DFT results

baddeleyite-type HfO2, Ni dopant on a Hf site, spin magnetic moments of 1 and 2 μB in charge states +1 and 0, respectively / DD-r2SCAN (remark: the same atoms are lower as another defect; the spin is unsure; the carrier changes its orbital on the way; the host also self-traps holes; such barriers missed their lab check, and real ones can be far lower) / Marcus barrier for valence-band hole capture by the 0 charge state 0.02 eV
zinc-blende BP, Si dopant on a B site, defect charge of +1 / r2SCAN / separation between the silicon atom and each of its 4 nearest phosphorus atoms 2.16 Å / Si–P bond-stretching stiffness for each of the 4 P atoms closest to Si 14.2 eV/Å²
Li atom adsorbed on the surface of a freestanding 1T-PtSe2 monolayer / rev-vdW-DF2 (remark: not checked against measurements) / neutral-state formation energy with body-centred cubic lithium as the reference phase -0.52 eV
gaseous SiEt(NMe2)2⁺, cation of: bis(dimethylamido)(ethyl)silicon / ωB97M-V//ωB97X-D3(BJ) / ground state multiplicity M 1
the aqueous cleavage of the Si-H bond of SiH-H on an edge of a ten-atom cage cut from silicon and capped with H, as on a (100) face (a cluster model of silicon) by F⁻, 3 further explicit waters, etchant at 1 mol/L, associative path / ωB97M-V/SMD//B3LYP-D4 (remark: this method missed its lab check) / Gibbs free energy of activation ΔG‡ at 25 °C for the greatest climb from the reactants or any previously reached minimum 118.3 kJ/mol / lg(k/s⁻¹) per bond from Eyring theory at 25 °C and c(etchant) = 1 mol/L -7.9 / log10 k_Eyring (second order, per bond, k in L mol⁻¹ s⁻¹, dilute limit, 25 °C) -7.9
low-cristobalite SiO2 (101) facet terminated by single silanols at 4.9/nm², N atom (in C6H20InN3; bonded to 2 C and In; accepting an H bond from O) of reacted In(NMe2)3 (turned into C6H20InN3 (with H2 from the slab, on O)), adsorbed at a surface density of 0.61 × 10¹⁴ per cm² / HSE06 ΔSCF on r2SCAN+rVV10 geometries (remark: not checked against measurements; other products may be lower) / core-level N 1s binding-energy shift (relative to N bonded to 2 C and In in gaseous In(NMe2)3) 0.88 eV
gaseous GeH2(NH2), name: amidodihydridogermanium / ωB97M-V//ωB97X-D3(BJ) / germanium 4p content of the orbital containing the added electron in the relaxed negative ion 64 % / germanium 4s content of the orbital containing the added electron in the relaxed negative ion 20 % / hydrogen 1s content of the orbital containing the added electron in the relaxed negative ion 12 % / RMS radius of the excess-electron orbital in the relaxed anion 1.8 Å
Mn-for-Cu substitution at the (101)[010] symmetric tilt grain boundary in the θ phase CuAl2, one solute per 0.92 nm² of boundary area / PBEsol (remark: not checked against measurements; a lower structure of the clean boundary exists) / impurity segregation energy at the most favourable site with respect to a substitutional lattice site in bulk CuAl2 (negative = exothermic) -0.10 eV
rock-salt MgO, pair made of a B dopant on a Mg site and a Na dopant on a Mg site, charge 0, Cs symmetry, local vibrational mode: the 3rd highest of 4, mostly of atoms other than the defect's B and Na / r2SCAN / mode kinetic energy fraction on O at 1.43 Å from the defect's B 0.34 / kinetic energy distribution (KED) fraction for the more strongly contributing of 2 O atoms located 1.40 Å from the defect B 0.30 / fractional contribution to the mode's kinetic energy from the smaller contributor of 2 oxygen atoms 1.40 Å from the defect's boron 0.30 / KE(defect B)/KE(mode) 0.04
hydroxylated α-Al2O3(0001) surface with 15.3 bridging OH groups per nm², surface O atom (bonded to 2 Al, and to In of the adsorbate; accepting an H bond from O; level with the adsorbate-free surface's top heavy atom) beside the adsorbed product of the step O-H* + InMe3 → O-InMe2* + CH4, adsorbed at a surface density of 0.73 × 10¹⁴ per cm² / HSE06 ΔSCF on r2SCAN+rVV10 geometries (remark: its lab check passed, but had no case like this; the product may have lower forms) / O 1s binding energy (referenced to the vacuum level of the adsorbate-free surface, calibrated to one measured line) 533.53 eV / O 1s BE shift from the substrate signal -0.62 eV
Ni_Al defect 2.2 Å beneath the Al/Ir-terminated (110) surface of IrAl / rev-vdW-DF2 / z(Ni) − z(top atoms of clean surface) -2.28 Å / shift of Ni from its lattice site 0.04 Å / r(Ni–nearest Ir) 2.50 Å / r(Ni–nearest Al) 2.97 Å / QTAIM charge of Ni 0.21 e / maximum displacement of the host atoms 0.07 Å
amorphous In-Ga-Zn-O (In:Ga:Zn = 2:1:3), O atom (neighbours Zn at 1.94 Å (which has 4 O), Zn at 2.02 Å (4 O), In at 2.05 Å (5 O); 2.37 Å from the defect) at interstitial H (charge -1; as H on metal; nearest metals Zn at 1.6 Å, Zn at 1.9 Å, Zn at 2.1 Å, Zn at 2.3 Å and Zn at 3.0 Å) / r2SCAN (remark: such values missed their lab check; a learned potential made the glass; usually not the lowest form at this charge) / nuclear quadrupole coupling constant C_Q of ¹⁷O 3.80 MHz / ηQ 0.12